| crystal | space group | method | remark | formation energy [eV per atom] |
|---|---|---|---|---|
| LiCaSb | P4/nmm | GGA-PBEsol | - | -0.94 |
| Cu2Al3 | P-3m1 | MACE-MPA-0 (machine-learned potential) | - | -0.17 |
| SrV2P2O10 | Fdd2 | PBE+U | - | -2.82 |
| TiPtNi2Si8 | Cmmm | revPBE | doubtful: it includes the strain energy of another functional's geometry | -0.21 |